crystal; symmetry; system; theory; remark; result
non-crystalline In–Ga–Zn oxide with [In]:[Ga]:[Zn] = 3:1:2; -; "In atom (bonded to 6 O; 2.58 Å from the defect) at an O vacancy with one H 2.1 Å away (charge -1; as H on metal; the missing O was bonded to 3 In; the metals nearest to the vacant site are In at 1.8 Å, In at 2.1 Å, In at 2.5 Å, In at 3.7 Å and In at 3.7 Å)"; LAK on r²SCAN geometries; "such values missed their lab check, which had only other elements; a learned potential made the glass; the structure isn't a minimum in HSE06; it may ionize in a larger cell; metals trap two of the electrons, and in HSE06 such forms are almost never as stable as charge +1"; ¹¹⁵In C_Q -272 MHz
Pt2Si; I4/mmm; free-standing 0.45 nm diameter [001] nanowire, 6 atoms per repeat, as Pt4Si2; r²SCAN; "not checked against measurements; partly reconstructed from the ideal cut"; "excess energy with respect to bulk at 0 K 1.464 eV/atom; excess energy normalized by the nominal surface area at 0 K 1.69 J/m^2"
the reaction SiH2Cl2* → SiH2Cl* + Cl* on Si-terminated C54-TiSi2(111) precovered with 4.4 CH3CH(CH3)O per nm²; -; 1.36 nm² cell; RPBE//rev-vdW-DF2; "the surface itself rearranges; the layer rearranges into a higher form than its reference, and a lower one may exist; the layer has a lower arrangement that the search missed; counts from the reactant's rearranged layer; the top may be too high, as its layer is in a higher form than the reactant's; the search may have missed a lower arrangement of the layer; getting through the layer probably has a higher barrier"; reverse reaction barrier with respect to separately adsorbed products 0.34 eV
aqueous Si-N acid hydrolysis of SiF3-N(SiH3)2 (SiN cluster model) with H3O⁺; -; 1 explicit waters beyond the reactants, c(etchant) = 1 mol/L, associative; LC-ωPBE-D3(BJ)/SMD//B3LYP-D4; "this method missed its lab check; with so few waters the barrier may be far off; ωB97M-V's Si-N barriers are far below those from measured etch rates"; "overall free-energy barrier ΔG‡ (25 °C, largest climb from the reactants or any earlier minimum) 90.6 kJ/mol; per-bond log10 TST rate (rate in s⁻¹) for 1 M etchant at T = 25 °C -3.1"
Ni(EtCp) adsorbed on Ni/Si-terminated NiSi(111) precovered with 1.3 (EtCp) per nm²; -; surface cell area 1.54 nm²; rev-vdW-DF2; this method missed its lab check on clean surfaces; ΔEf (vs. Ni(s), CH4(g), H2(g)) 5.31 eV
an O vacancy with added F near the interface of monoclinic HfO2(001) on amorphous SiO2; -; 0.2 Å into the monoclinic HfO2 from interface 1; TASK; "one site in one model; the defect moves or rebonds away from this site; includes a wider rearrangement of the stack; its depth differs with its charge; the same calculation in HSE06 missed its lab check"; +1/-1 transition energy with respect to the valence-band top of monoclinic HfO2 4.25 eV
reaction CoCp(CO)2(g) + 6 O2(g) → Co(s) + 7 CO2(g) + 5/2 H2(g); -; -; optB88-vdW//rev-vdW-DF2; this method missed its lab check, putting depositions too far uphill; "ΔEel for the reaction -25.08 eV; ΔG_rxn (200 °C, each gas at 1 bar) -26.43 eV; ΔG_rxn (300 °C, each gas at 1 bar) -26.67 eV; ΔG_rxn (400 °C, each gas at 1 bar) -26.91 eV"
cubic yttrium oxide; Ia-3; Ge–Si complex (Ge_Y–Si_Y), charge -2, on the Y site with 6 O at 2.25 to 2.33 Å, atom: O with 1 Si at 1.65 Å and 2 Y at 2.41 Å, 1.7 Å from the defect; PBEsol ΔSCF on r²SCAN geometries; such values missed their lab check; O 1s core-electron binding energy shift (ΔCEBE) relative to the pristine lattice -0.05 eV
cubic GaAs (gallium arsenide); F-43m; Be interstitial at the As-core 90° Shockley partial dislocation, Burgers vector 1/6⟨112⟩, line along ⟨110⟩, glide plane (111), core structure: glide set, with the double-period reconstruction, one defect per 16.0 Å of line; r²SCAN; "not checked against measurements; includes the potential of a charged line, which depends on the cell"; "0/-2 charge-state transition energy at the dislocation core, referenced to the bulk valence band edge 0.30 eV; -2/-3 charge-state transition energy at the dislocation core, referenced to the bulk valence band edge 0.68 eV"
clean W(110); -; "reaction NMe2* → MeN=CH2* + H* (ligand's decomposition on a metal; following HNMe2 → NMe2* + H), 1.13 nm² surface cell"; transition-state theory on RPBE//r²SCAN+rVV10; -; "log10 of the rate constant in s⁻¹ at 100 °C 7.0; log10 of the rate constant in s⁻¹ at 200 °C 8.2; log10 of the rate constant in s⁻¹ at 300 °C 9.0; log10 of the rate constant in s⁻¹ at 400 °C 9.6"
non-crystalline In–Ga–Zn oxide with [In]:[Ga]:[Zn] = 2:3:1; -; nearest metal to an H on metal at interstitial H (charge -1); HSE06 on r²SCAN geometries; "such values missed their lab check; a learned potential made the glass; most sites include a lasting rearrangement of the glass; most sites probably have a lower form"; "gallium-71 quadrupolar coupling magnitude C_Q averaged across 15 sites where the atom is gallium 20.3 MHz; minimum absolute ⁷¹Ga quadrupolar coupling constant C_Q among 15 sites where that atom is Ga 10.2 MHz; maximum absolute ⁷¹Ga quadrupolar coupling constant C_Q among 15 sites where that atom is Ga 36.4 MHz; 1σ dispersion of the absolute quadrupole coupling constant C_Q of gallium-71 over 15 sites occupied by gallium 8.2 MHz; mean absolute quadrupolar coupling constant C_Q (e²qQ/h) of ⁷¹Ga over the 7 sites with 3 O and 1 H neighbours 22.2 MHz; mean absolute quadrupolar coupling constant C_Q (e²qQ/h) of ⁷¹Ga over the 6 sites with 4 O and 1 H neighbours 17.2 MHz"
amorphous GaZnO_x (Ga/Zn = 1/1); -; Ga atom (bonded to 4 O at 1.79 to 1.88 Å), pristine structure from quench run 5; r²SCAN with semicore states; "such values missed their lab check; a learned potential made the glass"; ⁷¹Ga quadrupolar coupling constant C_Q -21.1 MHz